Simulation summary

Compound; Space group; Case; Theory; Remark; Result
B2BaFe2O7; R32; sulfur-for-oxygen substitution (2-fold site), 1 in 28; PBEsol; not the ground state; substitution energy 1.9 eV
BaInRh2; R-3m; (10-10) surface, 8.0 Å film; LDA; -; work function Φ 3.3 eV
AgNbS4Ta; -; neutral silver on the niobium site in a sheet, 28-atom cell; HSE12s+SOC; doubtful; work function Φ 5.5 eV
HfMg2O6Sn; R3; -; RS-DDH; -; "computed widest band gap in the vicinity of the Fermi level 6.644 eV; computed electronic gap between occupied and empty levels 6.644 eV"
PtRhTiZn; I-4m2; (100) surface, 6.0 Å film; HSE06; -; computed band gap 0.0 eV
SrPt4Ge2; P42/mnm; neutral Ge vacancy, 28-atom cell; r2SCAN; -; "mean outward relaxation of the nearest neighbours around the defect 0.059 angstrom; maximum host-atom displacement Δr_max 0.337 angstrom"
Mo2Rh12SnGe; I4/mmm; -; optB86b-vdW; doubtful: it includes the strain energy of another functional's geometry; energy relative to the composition-weighted average of MoRh6Sn and MoRh6Ge in their P4/mmm forms 5.400 meV per atom
AlCuMg3PtY3; P3; neutral aluminum on the magnesium site, 27-atom cell; r2SCAN; -; "mean outward relaxation of the nearest neighbours around the defect -0.057 angstrom; maximum host-atom displacement Δr_max 0.189 angstrom"
ordered ZnTe0.2S0.4Se0.4; P1; -; WC; -; computed band gap 1.5 eV
BaPtAuBiSb; P21/m; (010) surface, 9.6 Å film; HSE06; doubtful: it includes the strain energy of another functional's geometry; surface formation energy 0.6 J m-2
CdHgSe3Zn; Cm; (010) surface, 10.5 Å film; PBEsol; -; ionisation energy 5.5 eV
magnesium hafnate (MgHfO3); R-3; neutral magnesium vacancy defect, 70-atom cell; DD-r2SCANH; -; net magnetic moment of the simulation cell (spin only) 2 μ_B
Ba3O5V; I4/mcm; strontium-for-barium substitution (10-fold site), 1 in 12; r2SCAN; doubtful; substitution energy 0.4 eV
PrAgSb2; P4/nmm; -; PET-OMat-S (machine-learned potential); -; formation energy per atom -0.7 eV atom⁻¹
Hf3Sn5B4N4; Cm; -; PBEsol; doubtful: the cell and its end members may not have kept one structure; energy relative to the composition-weighted average of Hf2BN and Sn2BN in their Cmcm forms 68.49 meV per atom
Pd3Se2; R32; (0001) surface, 7.8 Å film; optB88-vdW; -; work function Φ 5.3 eV